Within MACE-MPA-0 (machine-learned potential), AgCaLaTe3 [#63] is found to have a shear modulus (Hill average) of 14.87 GPa, a Young's modulus (Hill average) of 38.62 GPa, a Poisson's ratio (Hill average) of 0.299, a longitudinal speed of sound in a polycrystal of 2.992 km/s, a transverse speed of sound in a polycrystal of 1.603 km/s and an elastic Debye temperature of 167.8 K.
MoPt5 [#65] was studied in EAM (force field), where its shear modulus (Hill average) equals 51.68 GPa, its Young's modulus (Hill average) equals 144.9 GPa, its Poisson's ratio (Hill average) equals 0.402, its longitudinal speed of sound in a polycrystal equals 4.020 km/s, its transverse speed of sound in a polycrystal equals 1.628 km/s and its elastic Debye temperature equals 221.5 K.
Within PBEsol, Ca6SeS5 [C2/m] is found to have a shear modulus (Hill average) of 40.45 GPa, a Young's modulus (Hill average) of 98.99 GPa, a Poisson's ratio (Hill average) of 0.224, a longitudinal speed of sound in a polycrystal of 6.261 km/s, a transverse speed of sound in a polycrystal of 3.735 km/s and an elastic Debye temperature of 433.4 K.
Within PET-OMat-S (machine-learned potential), GeMn3 [#166] is found to have a shear modulus (Hill average) of 69.09 GPa, a Young's modulus (Hill average) of 181.6 GPa, an elastic constant C11 of 290.2 GPa, an elastic constant C12 of 112.9 GPa, an elastic constant C13 of 85.38 GPa and an elastic constant C33 of 316.6 GPa.
Al2AuTi3 [#65] was studied in PET-MAD-S 1.6 (machine-learned potential), where its shear modulus (Hill average) equals 72.00 GPa, its Young's modulus (Hill average) equals 182.2 GPa, its Poisson's ratio (Hill average) equals 0.265, its longitudinal speed of sound in a polycrystal equals 5.748 km/s, its transverse speed of sound in a polycrystal equals 3.248 km/s and its elastic Debye temperature equals 426.8 K.
Within MACE-MPA-0 (machine-learned potential), CoNi2Al4 [R-3m] is found to have a shear modulus (Hill average) of 88.74 GPa, a Young's modulus (Hill average) of 221.8 GPa, an elastic constant C11 of 271.7 GPa, an elastic constant C12 of 94.79 GPa, an elastic constant C13 of 78.25 GPa and an elastic constant C33 of 284.4 GPa.
Within rVV10, ordered In0.875Ga0.125Se0.625S0.375 [#156] is found to have a shear modulus (Hill average) of 13.60 GPa, a Young's modulus (Hill average) of 35.30 GPa, an elastic constant C11 of 62.88 GPa, an elastic constant C12 of 21.29 GPa and an elastic constant C13 of 15.34 GPa.
Within PET-MAD-S 1.6+D3(BJ) (machine-learned potential), As2Bi4Po6Se3 [#12] is found to have a shear modulus (Hill average) of 13.33 GPa, a Young's modulus (Hill average) of 32.82 GPa, a highest zone-centre vibration of the computed cell of 161.2 cm⁻¹, an energy of mixing from Po2As2Se and Po2Bi2Se in the R-3m structure of 10.56 meV/atom and a Poisson's ratio (Hill average) of 0.231.
Within r2SCAN, BaCaNSbSr [#47] is found to have a shear modulus (Hill average) of 37.67 GPa, a Young's modulus (Hill average) of 90.00 GPa, an energy of mixing from SrCa2NSb and SrBa2NSb in the P4/mmm structure of 42.22 meV/atom, a Poisson's ratio (Hill average) of 0.194, a longitudinal speed of sound in a polycrystal of 4.596 km/s and a transverse speed of sound in a polycrystal of 2.831 km/s.
InSnTa6 [#200] was studied in SevenNet-0 (machine-learned potential) (remark: doubtful: the cell is unstable against strain in DFT), where its shear modulus (Hill average) equals 41.89 GPa, its Young's modulus (Hill average) equals 117.1 GPa, its Poisson's ratio (Hill average) equals 0.398, its longitudinal speed of sound in a polycrystal equals 4.136 km/s, its transverse speed of sound in a polycrystal equals 1.706 km/s and its elastic Debye temperature equals 215.3 K.
Ag2BiSbSe4 [Imma] was studied in PBEsol, where its shear modulus (Hill average) equals 21.23 GPa, its Young's modulus (Hill average) equals 57.75 GPa, its Poisson's ratio (Hill average) equals 0.360, its longitudinal speed of sound in a polycrystal equals 3.559 km/s, its transverse speed of sound in a polycrystal equals 1.664 km/s and its elastic Debye temperature equals 195.2 K.
ordered Sr2PCl0.5Br0.5 [#10] was studied in PET-OMAD-S (machine-learned potential), where its shear modulus (Hill average) equals 19.62 GPa, its Young's modulus (Hill average) equals 48.59 GPa, its Poisson's ratio (Hill average) equals 0.238, its longitudinal speed of sound in a polycrystal equals 3.942 km/s, its transverse speed of sound in a polycrystal equals 2.311 km/s and its elastic Debye temperature equals 246.0 K.
Within PET-OMat-S (machine-learned potential), CuNiTe [#129] is found to have a shear modulus (Hill average) of 30.18 GPa, a Young's modulus (Hill average) of 82.01 GPa, an elastic constant C11 of 139.0 GPa, an elastic constant C12 of 58.57 GPa, an elastic constant C13 of 79.24 GPa and an elastic constant C33 of 169.0 GPa.
Within PET-MAD-S 1.6+D3(BJ) (machine-learned potential), As4Au2Ba2SrZn2 [#12] is found to have a shear modulus (Hill average) of 31.61 GPa, a Young's modulus (Hill average) of 80.18 GPa, a highest zone-centre vibration of the computed cell of 206.4 cm⁻¹, an energy of mixing from Ba3Au2Zn2As4 and Sr3Au2Zn2As4 in the P-3m1 structure of 6.531 meV/atom, a Poisson's ratio (Hill average) of 0.268 and a longitudinal speed of sound in a polycrystal of 3.735 km/s.
Within PET-MAD-S 1.6 (machine-learned potential), CdMg3Se9Zn5 [#157] is found to have a shear modulus (Hill average) of 23.13 GPa, a Young's modulus (Hill average) of 60.71 GPa, a highest zone-centre vibration of the computed cell of 314.1 cm⁻¹, an energy of mixing from MgCd2Se3 and MgZn2Se3 in the P3m1 structure of 1.701 meV/atom, a Poisson's ratio (Hill average) of 0.312 and a longitudinal speed of sound in a polycrystal of 4.293 km/s.
Co2Ni2PtRh3 [#8] was studied in PET-OMat-S (machine-learned potential), where its shear modulus (Hill average) equals 99.00 GPa, its Young's modulus (Hill average) equals 241.7 GPa, its highest zone-centre vibration of the computed cell equals 260.0 cm⁻¹, its energy of mixing from Co5PtNi2 and Rh5PtNi2 in the Cm structure equals 12.28 meV/atom, its Poisson's ratio (Hill average) equals 0.221 and its longitudinal speed of sound in a polycrystal equals 4.795 km/s.
Co2CuTi2 [#127] was studied in PET-OMat-S (machine-learned potential), where its shear modulus (Hill average) equals 52.54 GPa, its Young's modulus (Hill average) equals 141.5 GPa, its elastic constant C11 equals 206.5 GPa, its elastic constant C12 equals 128.1 GPa, its elastic constant C13 equals 122.7 GPa and its elastic constant C33 equals 221.7 GPa.
Within PET-MAD-S 1.6 (machine-learned potential), AgMg2Y3 [#123] is found to have a shear modulus (Hill average) of 23.19 GPa, a Young's modulus (Hill average) of 59.73 GPa, an elastic constant C11 of 67.18 GPa, an elastic constant C12 of 39.24 GPa, an elastic constant C13 of 38.87 GPa and an elastic constant C33 of 55.52 GPa.
Within PET-OMat-S (machine-learned potential), Cu2NiZn3 [#164] is found to have a shear modulus (Hill average) of 31.46 GPa, a Young's modulus (Hill average) of 86.97 GPa, an elastic constant C11 of 208.7 GPa, an elastic constant C12 of 93.78 GPa, an elastic constant C13 of 67.38 GPa and an elastic constant C33 of 232.5 GPa.
Within MACE-MPA-0+D3(BJ) (machine-learned potential), S4Se2Sn3 [#146] is found to have a shear modulus (Hill average) of 22.58 GPa, a Young's modulus (Hill average) of 56.00 GPa, an elastic constant C11 of 122.4 GPa, an elastic constant C12 of 41.78 GPa, an elastic constant C13 of 9.92 GPa and an elastic constant C33 of 32.81 GPa.
CsLiSeO4 [F-43m] was studied in MACE-MPA-0 (machine-learned potential), where its shear modulus (Hill average) equals 12.66 GPa, its Young's modulus (Hill average) equals 32.91 GPa, its elastic constant C11 equals 35.85 GPa, its elastic constant C12 equals 23.12 GPa, its elastic constant C44 equals 20.02 GPa and its Poisson's ratio (Hill average) equals 0.299.
Within MACE-MPA-0 (machine-learned potential), La4PdRh3 [Cm] is found to have a shear modulus (Hill average) of 18.40 GPa, a Young's modulus (Hill average) of 50.76 GPa, a highest zone-centre vibration of the computed cell of 124.3 cm⁻¹, an energy of mixing from LaRh and LaPd in the Cmcm structure of -8.833 meV/atom, a Poisson's ratio (Hill average) of 0.379 and a longitudinal speed of sound in a polycrystal of 3.389 km/s.
Within r2SCAN, As2Au3KNa2 [#166] is found to have a shear modulus (Hill average) of 14.49 GPa, a Young's modulus (Hill average) of 38.11 GPa, an elastic constant C11 of 51.63 GPa, an elastic constant C12 of 25.10 GPa, an elastic constant C13 of 23.51 GPa and an elastic constant C33 of 61.85 GPa.
ordered AgTa0.25Nb0.75O3 [#229] was studied in SevenNet-l3i5 (machine-learned potential), where its shear modulus (Hill average) equals 76.34 GPa, its Young's modulus (Hill average) equals 202.8 GPa, its highest zone-centre vibration of the computed cell equals 864.0 cm⁻¹, its Poisson's ratio (Hill average) equals 0.328, its longitudinal speed of sound in a polycrystal equals 6.559 km/s and its transverse speed of sound in a polycrystal equals 3.316 km/s.